| Compound | Symmetry | Case | Method | Result |
|---|---|---|---|---|
| W2AlSi3 | P4mm | - | DFT (r2SCAN) | flat-surface solar absorptance 57 %; visible light transmittance of a film 200 nm thick 0.00 %; localized surface plasmon resonance quality factor −ε1/ε2 at 555 nm 0.00; R at 555 nm 41 %; reflectance difference between polarizations at 555 nm 6 points |
| Fe5Si2B | I4/mcm | - | DFT (r2SCAN) | flat-surface solar absorptance 44 %; visible light transmittance of a film 200 nm thick 0.00 %; localized surface plasmon resonance quality factor −ε1/ε2 at 555 nm 0.00; R at 555 nm 53 % |
| ZrTe5 | Cmcm | - | r2SCAN+D4 | flat-surface solar absorptance 54 %; localized surface plasmon resonance quality factor −ε1/ε2 at 633 nm 0.00; R at 633 nm 48 %; reflectance difference between polarizations at 633 nm 28 points |
| In4Bi3As | P-43m | wavelength: 532, thickness: 10 | DFT-PBEsol | flat-surface solar absorptance 55 %; visible light transmittance of a film 10 nm thick 33 %; bandwidth of hyperbolic dispersion 0.00 eV; reflectance difference between polarizations at 532 nm 0 points |
| Nb2Mn3Al | P63/mmc | - | r2SCAN+rVV10 | flat-surface solar absorptance 40 %; visible light transmittance of a film 10 nm thick 18 %; localized surface plasmon resonance quality factor −ε1/ε2 at 633 nm 0.02; R at 633 nm 60 % |
| Cr3Si | Pm-3n | - | DFT (r2SCAN) | flat-surface solar absorptance 38 %; visible light transmittance of a film 10 nm thick 12 %; localized surface plasmon resonance quality factor −ε1/ε2 at 633 nm 0.00; R at 633 nm 62 % |
| Ta8B11 | Imm2 | - | DFT (r2SCAN) | flat-surface solar absorptance 43 %; visible light transmittance of a film 10 nm thick 21.4 %; localized surface plasmon resonance quality factor −ε1/ε2 at 555 nm 0.00; R at 555 nm 52 %; reflectance difference between polarizations at 555 nm 4 points |
| MgIr6Al5 | Immm | - | DFT (r2SCAN) | flat-surface solar absorptance 47 %; visible light transmittance of a film 200 nm thick 0.00 %; localized surface plasmon resonance quality factor −ε1/ε2 at 555 nm 0.00; R at 555 nm 44 %; reflectance difference between polarizations at 555 nm 0 points |
| corundum-type Ti2O3 | R-3c | wavelength: 1240, thickness: 10 | DFT (r2SCAN) | flat-surface solar absorptance 48 %; visible light transmittance of a film 10 nm thick 53 %; bandwidth of hyperbolic dispersion 0.49 eV; reflectance difference between polarizations at 1240 nm 8 points |
| ScCoSn | Pnma | - | DFT (r2SCAN) | flat-surface solar absorptance 50 %; visible light transmittance of a film 10 nm thick 29 %; localized surface plasmon resonance quality factor −ε1/ε2 at 633 nm 0.00; R at 633 nm 46 %; mean interband contribution to Im ε between 800 and 2500 nm 30.6; mean absorption cross section per unit volume of a small sphere in water at wavelengths from 700 to 1350 nm 5.6 μm² per μm³ |
| Sb3Te2 | P-3m1 | wavelength: 633, thickness: 10 | DFT (r2SCAN) | flat-surface solar absorptance 27 %; visible light transmittance of a film 10 nm thick 9 %; bandwidth of hyperbolic dispersion 0.00 eV; reflectance difference between polarizations at 633 nm 1 points |
| Fe5Al6 | Immm | - | DFT (r2SCAN) | flat-surface solar absorptance 45 %; visible light transmittance of a film 10 nm thick 27 %; localized surface plasmon resonance quality factor −ε1/ε2 at 250 nm 0.00; R at 250 nm 44 % |
| Co2HfAl | Fm-3m | - | DFT (r2SCAN) | flat-surface solar absorptance 52 %; visible light transmittance of a film 10 nm thick 27 %; localized surface plasmon resonance quality factor −ε1/ε2 at 633 nm 0.00; R at 633 nm 46 %; mean interband contribution to Im ε between 800 and 2500 nm 11.5; mean absorption cross section per unit volume of a small sphere in water at wavelengths from 700 to 1350 nm 6.0 μm² per μm³ |